Task: estimate the RPBE-D3//r2SCAN+rVV10 result for hexafluorobutadiene adsorbed on Ge(100)-(2×1), with one OH and one H on each dimer, and every OH on the same side of the row (coverage 0.78 per nm², reacted: C4HOF6 (with OH from the surface, on Ge)) (remark: not checked against measurements; other products may be lower).
Answer: reaction energy for chemisorption from the gas, with reaction at the surface (negative = exothermic) -1.00 eV